We ran ωB97M-V/C-PCM//B3LYP-D4 on aqueous Mo-O scission with F⁻ as the etching species (MoO2(OH)-OMoO2OH cluster for MoO3) (pathway with the entering group first bound to the metal, at 1 M etchant with 3 more explicit waters) (remark: this method missed its lab check; the metal has fewer neighbors than in many solids, so may react far more easily than its film; the metal may hold too few waters; ωB97M-V's barriers on metals are below measured ones; forms with a further bridge, which can be much lower, were left out) and found that its log10 of the Eyring rate per bond in s⁻¹ (25 °C, 1 mol/L of etchant) is 5.8.
When thermal ALD of Mo5Si3 on Si-terminated Mo5Si3(110) from MoBr4, then SiHCl3, then H2 (doses: 10 Pa for 2 s then 100 Pa for 10 s then 100 Pa for 10 s, with 5 s purges) is calculated with a mean-field microkinetic model on rev-vdW-DF2 (worse than guessing on published processes) (remark: this model missed its lab check; growth from the precursor alone may be false; some by-products' volatility is assumed; no growth of Mo5Si3; that may be false, as this functional puts deposition too far uphill), the net Mo growth per cycle (100 °C) is 0.00 atoms/nm², the net Si growth per cycle (100 °C) is 0.00 atoms/nm², the net Mo growth per cycle (200 °C) is 0.00 atoms/nm², the net Si growth per cycle (200 °C) is 0.00 atoms/nm², the net Mo growth per cycle (300 °C) is 0.00 atoms/nm² and the net Si growth per cycle (300 °C) is 0.010 atoms/nm².
We ran transition-state theory on RPBE//r2SCAN+rVV10 on the reaction O-ZrI3* + NH3 → O-ZrI2(NH2)* + HI (co-reactant's ligand exchange; following O-H* + ZrI4 → O-ZrI3* + HI; the grafted Zr is bonded to one O and one OH of the surface) on SiO2(101) (α-cristobalite, 4.9 single silanols/nm²) (simulation cell of area 1.63 nm²) (remark: r2SCAN+rVV10 missed its lab check on barriers) and found that its log10 of the rate constant of crossing the barrier in s⁻¹ (from the adsorbed state, 400 °C) is 1.4.
When the Ga-N pair (Ga_Zr–N_O) in monoclinic O2Zr (+3 charge state, spin-1/2, at the O site with 3 Zr neighbors at an average distance of 2.09 Å, near-C1 symmetry) is calculated with PBEsol on HSE06 geometries, the net spin on all the Ga atoms is 0.02 electrons, the net spin on all the N atoms is 0.47 electrons, the net spin on all the O atoms is 0.45 electrons and the net spin on all the Zr atoms is 0.06 electrons.
When the reaction Ge-Ge + NH3 → Ge-NH2 + H-Ge of one molecule with one Ge-Ge bond in amorphous GeSe (at one 2.47 Å bond picked as typical, with the attacked Ge bonded to 2 Se and 2 Ge, and the leaving Ge to 2 Se and 2 Ge at angles of 91°, 102° and 151° to the bond) is calculated with transition-state theory on r2SCAN+rVV10 (remark: not checked against measurements; a learned potential made the glass; may be several orders of magnitude too high; no tunnelling or back reaction), the log10 of the rate constant in s⁻¹ (once the molecule is beside the bond, 25 °C) is -21.7 and the log10 of the rate per bond in s⁻¹ (in equilibrium with the gas at 1 bar, 25 °C) is -29.6.
We ran r²SCAN on an O atom (bonded to 1 Ga and 2 Zn; 2.68 Å from the defect) at interstitial H (charge -1; as H on metal; nearest metals Ga at 1.6 Å, Zn at 1.7 Å, Zn at 2.7 Å, Ga at 2.7 Å and Ga at 3.2 Å) in non-crystalline Ga-Zn oxide of metal composition Ga:Zn = 1:1 (remark: such values missed their lab check; a learned potential made the glass; usually not the lowest form at this charge; includes a lasting rearrangement of the glass) and found that its quadrupole coupling C_Q of ¹⁷O is 4.38 MHz and its field-gradient asymmetry η is 0.80.
When the reaction WH2Cp2* → WH2(Cp)* + (Cp)* on W(110) is calculated with harmonic transition-state theory on optB88-vdW//rev-vdW-DF2 (remark: the same calculation in rev-vdW-DF2 missed its lab check on barriers; an adsorbate's ring lies on the surface, and has nearly left its metal; the barrier may be too low, as DFT didn't follow the whole path; the barrier may be far too high, as the path may not begin at the reactant's lowest pose; it probably has a faster way to split), the log10 of the forward rate constant in s⁻¹ (200 °C) is 7.5, the log10 of the forward rate constant in s⁻¹ (300 °C) is 8.4 and the log10 of the forward rate constant in s⁻¹ (400 °C) is 9.0.
We ran r²SCAN on the Be-P pair (Be_In–P_In) in zinc-blende InP (charge 0, Cs symmetry, local vibrational mode: the 13th highest of 13 found about its light atoms, mainly a stretch of P-P, in a phonon gap) (remark: further local modes may be missing) and found that its share of the mode's kinetic energy (on a nearby In, the lower in share of 2 such) is 0.02 and its angle of the motion from a ⟨111⟩ direction (for the defect's P) is 23 degrees.
We ran HSE06 on r2SCAN geometries on an O atom (bonded to 1 In, 1 Ga and 2 Zn; 3.42 Å from the defect) at interstitial H (charge +1; as a hydroxyl; nearest metals Zn at 2.3 Å, Zn at 2.5 Å, Ga at 2.7 Å, Ga at 3.0 Å and In at 3.0 Å) in amorphous InGaZnO4 generated with a cooling rate of 270 K/ps (remark: such values missed their lab check; a learned potential made the glass) and found that its quadrupole coupling C_Q of ¹⁷O is 3.80 MHz.
We ran HSE06 ΔSCF on r2SCAN geometries on a Ga atom (neighbours O at 1.89, 1.89, 1.90 and 2.16 Å; H at 1.69 Å; nearest metal Ga at 3.09 Å; 1.69 Å from the defect) at interstitial H (charge -1; as H on metal; nearest metals Ga at 1.7 Å, In at 2.2 Å, In at 2.8 Å, Ga at 2.9 Å and Ga at 3.1 Å) in non-crystalline In-Ga oxide of metal composition In:Ga = 2:1 (remark: not checked against measurements; a learned potential made the glass; the structure isn't a minimum in HSE06; usually not the lowest form at this charge; without the cell's charged background, about 0.2 eV higher per unit of positive charge) and found that its core-level Ga 2p binding-energy shift (relative to its element's mean in the defect-free film) is -0.37 eV.
When a random distribution of Zn on the Ir sublattice of Ir (space group Fm-3m, No. 225) (12.0 defects per 100 lattice sites) is calculated with PBEsol, the shortest distance from Zn to the nearest Zn is 2.66 Å, the shortest distance from Zn to the nearest Ir is 2.66 Å and the shortest distance from Ir to the nearest Ir is 2.64 Å.
We ran PBE0-D3(BJ)//ωB97X-D3(BJ) (ωB97X-V for some structures) on the gas-phase oxidative addition Ru(C6H6) + HF → RuH(C6H6)F (remark: the same calculation in ωB97M-V missed its lab check on transition metals' reaction enthalpies) and found that its reaction enthalpy at 298 K is -150.3 kJ/mol.
When the reaction P=O + HCl → P(Cl)-OH of one molecule with one P=O bond in Si32P4O74 supercell representing PSG with Si/P = 8 (representative site with d(P=O) = 1.45 Å, nearest-neighbour O at 1.45, 1.57, 1.57 and 1.58 Å from the attacked P, =O atom bound to 1 P) is calculated with rev-vdW-DF2 on r2SCAN+rVV10 geometries (remark: the same calculation in r2SCAN+rVV10 missed its lab check on reaction energies; the glass is a bond-switching model), the reaction energy (from the free gas and the empty glass, negative if favourable) is 0.68 eV.
When a bilayer of α-In2Se3-type Al2Se3 (fourfold side down) in AbBcA AbBcA stacking (sites labeled bottom to top, uppercase for anions and lowercase for cations) is calculated with HSE06-D3(BJ) on r2SCAN+rVV10 geometries (remark: not checked against measurements), the electrostatic potential step (vacuum above minus below) is -3900.2 mV.
We ran RPBE//r2SCAN+rVV10 on the reaction Ga(CH3)3(g) → Ga(CH3)2* + CH3* (dissociative adsorption; Ga(CH3)2 goes to the Sb atom and CH3 to the In atom) at two bonded surface atoms (bare In and bare Sb) on bare InSb(110) surface (surface supercell of 1.80 nm²) (remark: not checked against measurements) and found that its adsorption energy before reaction (negative if bound) is 0.33 eV and its reaction energy (from the separated reactants to the product) is 0.17 eV.
We ran HSE06 on the Y-Zr pair (Y_Al–Zr_Al) in corundum (Al2O3) (charge -1, spin 1, about C1 symmetry, nucleus: Al with 6 O at 1.74 to 2.04 Å, 3.31 Å from the atom with the most spin) (remark: the isotropic part lacks core polarization) and found that its principal ²⁷Al hyperfine value (smallest in size) is 12.9 MHz, its principal ²⁷Al hyperfine value (middle in size) is 13.1 MHz and its principal ²⁷Al hyperfine value (largest in size) is 15.3 MHz.